{"formula": "FeCo", "case": "slab cut parallel to the (010) plane, thickness ≈ 12 Å, indexed as {110} in the underlying cubic cell, Mn substituted for the outermost Fe", "xc": "LDA", "magnetic moment [μB/atom]": 2.13}
{"formula": "CaF2", "case": "slab cut parallel to the (111) plane, thickness ≈ 9 Å", "xc": "HSE", "computed minimum direct band gap [eV]": 8.830}
{"formula": "PtPdTe2S2", "sg": "Pm", "case": "Cl substituting for S (next to 2 Pd and 1 Pt), 1 in 8", "xc": "r2SCAN+D3(BJ)", "DOS within ~0.4 eV of E_F [states/eV per atom]": 0.349}
{"formula": "hexagonal diamond Si", "sg": "P63/mmc", "case": "(10-10) surface, 16.7 Å film, hydrogen-capped", "xc": "GGA-PBE", "z_max − z_min of the non-H nuclei in the slab [Å]": 14.38, "minimum pair distance r_min (H atoms omitted) [Å]": 2.355}
{"formula": "BiSb5Se2Te7", "sg": "Cm", "xc": "SevenNet-l3i5+D3(BJ) (machine-learned potential)", "remark": "without LO-TO splitting", "ω_max(Γ) [cm⁻¹]": 174}
{"formula": "Ta3CN2", "sg": "Amm2", "xc": "LDA", "remark": "doubtful: it includes the strain energy of another functional's geometry", "formation energy per atom [eV per atom]": -1.30}
{"formula": "AlScN2 (11-20)", "sg": "R-3m", "case": "7.6 Å thick", "xc": "MACE-MPA-0 (machine-learned potential)", "surface energy [J m⁻²]": 2.36}
{"formula": "MoNbSe4", "case": "atomically thin sheet", "xc": "GGA-PBEsol", "WF [eV]": 5.54}
{"formula": "Pb2TeS", "sg": "R-3m", "case": "neutral missing tellurium atom, 28-atom supercell, elemental reference states", "xc": "MACE-MPA-0 (machine-learned potential)", "formation enthalpy [eV]": 1.65}
{"formula": "Ta", "case": "slab cut parallel to the (001) plane, about 13 Å thick, with silver in place of the outermost tantalum", "xc": "GGA-PBEsol", "WF [eV]": 4.45}
{"formula": "SnPbTe2 (110)", "sg": "P4/mmm", "case": "19.4 Å thick", "xc": "GGA-PBE", "E_vac − E_CBM [eV]": 3.64}
{"formula": "2H-VTe2", "case": "atomically thin sheet, 4-layer slab", "xc": "r²SCAN", "ionization energy [eV]": 4.97}
{"formula": "SnHfO4", "sg": "Cm", "case": "neutral missing tin atom (site 2 of 2), 36 atoms/cell", "xc": "GGA-PBEsol", "average outward displacement of the defect's nearest neighbors [Å]": 0.091, "greatest distance moved by any host atom [Å]": 0.739}
{"formula": "CrAlCdS4", "sg": "Imma", "xc": "GGA-PBE", "average distance d_avg from Al to the 6 nearest atoms [Å]": 2.438}
{"formula": "Hf3ZrS8", "sg": "P1", "xc": "GGA-PBE", "remark": "doubtful: it includes the strain energy of another functional's geometry", "ZrS2–HfS2 mixing energy (Pca21 endmembers as reference) [meV atom⁻¹]": 0.053}
{"formula": "Ga2Al2SbAs3", "sg": "R3m", "xc": "GGA-PBEsol", "computed band gap [eV]": 0.00}